The (010) surface of orthorhombic BeSiN2 (Pna21) (sites: 1) was studied in the study of adsorption in the RPA (on RPBE's orbitals and r2SCAN's structures), where its H2O adsorption energy E_ads calculated within the random-phase approximation (RPA) equals -1.22 eV. the ClNdO(001) surface (#129) (sites: 1) was studied in RPA, on RPBE's structures, where its H2O adsorption energy E_ads calculated within the random-phase approximation (RPA) equals -0.76 eV. the CoIr(0001) surface (#164) (sites: 1) was studied in RPA, on RPBE's structures, where its H2O adsorption energy E_ads calculated within the random-phase approximation (RPA) equals -0.16 eV, its NH3 adsorption energy E_ads calculated within the random-phase approximation (RPA) equals -0.55 eV and its RPA adsorption energy difference (H2O minus NH3) equals 0.39 eV. Within RPA, on RPBE's structures, the BW(001) surface (#62) (sites: 1) is found to have a H2O adsorption energy E_ads calculated within the random-phase approximation (RPA) of -0.92 eV, a NH3 adsorption energy E_ads calculated within the random-phase approximation (RPA) of -1.38 eV and a RPA adsorption energy difference (H2O minus NH3) of 0.46 eV.